Benchmark for CoCl2·6H2O (C2/m)

Néel temperature. Calculations give 3.5 K with r²SCAN+U+rVV10. In the lab it is 2.3 K (single crystal, heat capacity).

Curie-Weiss temperature. Calculations give -5.9 K with r²SCAN+U+rVV10. Measurements give -8.9 K (magnetic susceptibility) and -3.3 K.

Formation energy. Calculations give -1.102 eV/atom with r²SCAN+U+rVV10. In the lab it is -505.6 kcal/mol for CoCl2(H2O)6, or -1.044 eV/atom (formation enthalpy, 298.15 K), -2130 kJ/mol for CoCl2(H2O)6, or -1.051 eV/atom (formation enthalpy, 298.15 K) and -2130 kJ/mol for CoCl2(H2O)6, or -1.05 eV/atom (formation enthalpy, single crystal).

Density. Calculations give 2.04 g/cm³ with r²SCAN+U+rVV10. Measurements give 1.9 g/cm³ and 1.92 g/cm³ (monoclinic).